First-principles data

Q: What does r2SCAN give for Ir₂RuYB (space group P4/mmm)?
A: The mean Bader atomic volume of yttrium is 12.7 Å^3, the mean Bader atomic volume of ruthenium is 16.6 Å^3, the mean Bader atomic volume of iridium is 19.0 Å^3 and the mean Bader atomic volume of boron is 6.1 Å^3.

Q: What does r2SCAN give for Re₄Zr₉P (space group P6₃/mmc)?
A: The mean Bader atomic volume of zirconium is 17.9 Å^3, the mean Bader atomic volume of rhenium is 23.4 Å^3 and the mean Bader atomic volume of phosphorus is 24.0 Å^3.

Task: estimate the r²SCAN+rVV10 result for YBa₂CsI₈ (space group P2/m).
Answer: mean Bader atomic volume of cesium 40.1 Å^3, mean Bader atomic volume of barium 30.8 Å^3, mean Bader atomic volume of yttrium 16.1 Å^3 and mean Bader atomic volume of iodine 57.4 Å^3

Q: What does r2SCAN give for TlFr₃F₆ (space group P2₁/c)?
A: The mean Bader atomic volume of francium is 41.5 Å^3, the mean Bader atomic volume of thallium is 15.1 Å^3 and the mean Bader atomic volume of fluorine is 18.0 Å^3.

Task: estimate the r2SCAN result for La2PtAl6Si4 (space group R-3m).
Answer: mean Bader atomic volume of lanthanum 23.2 Å^3, mean Bader atomic volume of platinum 39.4 Å^3, mean Bader atomic volume of aluminum 8.1 Å^3 and mean Bader atomic volume of silicon 33.9 Å^3

Q: What does r2SCAN give for Zn₂CdNa₂O₄ (space group C2/m)?
A: The mean Bader atomic volume of sodium is 8.7 Å^3, the mean Bader atomic volume of cadmium is 14.4 Å^3, the mean Bader atomic volume of zinc is 12.8 Å^3 and the mean Bader atomic volume of oxygen is 15.6 Å^3.

Q: What does r2SCAN give for Mg₂Y₄C (space group Cmmm)?
A: The mean Bader atomic volume of yttrium is 21.6 Å^3, the mean Bader atomic volume of magnesium is 36.6 Å^3 and the mean Bader atomic volume of carbon is 21.1 Å^3.

Q: What does r²SCAN+rVV10 give for MoSe₄At (space group P1̄)?
A: The mean Bader atomic volume of molybdenum is 13.0 Å^3, the mean Bader atomic volume of selenium is 27.1 Å^3 and the mean Bader atomic volume of astatine is 46.9 Å^3.

Task: estimate the r2SCAN result for Sm₁₀S₁₉ (space group P4₂/n).
Answer: mean Bader atomic volume of samarium 17.0 Å^3 and mean Bader atomic volume of sulfur 24.0 Å^3

Task: estimate the r2SCAN result for InAuAg₂ (space group I4/mmm).
Answer: mean Bader atomic volume of silver 17.5 Å^3, mean Bader atomic volume of gold 21.4 Å^3 and mean Bader atomic volume of indium 17.1 Å^3

Q: What does r2SCAN give for CaAlSn (space group Pnma)?
A: The mean Bader atomic volume of calcium is 15.2 Å^3, the mean Bader atomic volume of aluminum is 20.4 Å^3 and the mean Bader atomic volume of tin is 39.5 Å^3.

Q: What does r2SCAN give for Pd₄CaB (space group Pnma)?
A: The mean Bader atomic volume of calcium is 13.7 Å^3, the mean Bader atomic volume of palladium is 18.9 Å^3 and the mean Bader atomic volume of boron is 7.0 Å^3.

Q: What does r2SCAN give for Zn₂Pt₉Ta (space group P4/mmm)?
A: The mean Bader atomic volume of tantalum is 11.4 Å^3, the mean Bader atomic volume of platinum is 16.6 Å^3 and the mean Bader atomic volume of zinc is 10.0 Å^3.

Q: What does r²SCAN+rVV10 give for Cs4OCl2 (space group C2/m)?
A: The mean Bader atomic volume of cesium is 36.8 Å^3, the mean Bader atomic volume of oxygen is 19.4 Å^3 and the mean Bader atomic volume of chlorine is 36.8 Å^3.

Q: What does r2SCAN give for CuRu₄Sc₅ (space group P4/mmm)?
A: The mean Bader atomic volume of scandium is 10.3 Å^3, the mean Bader atomic volume of ruthenium is 23.0 Å^3 and the mean Bader atomic volume of copper is 20.8 Å^3.

Q: What does r²SCAN+U give for U₂Ca₄O₉ (space group P3̄c1)?
A: The mean Bader atomic volume of calcium is 12.2 Å^3, the mean Bader atomic volume of uranium is 16.1 Å^3 and the mean Bader atomic volume of oxygen is 15.9 Å^3.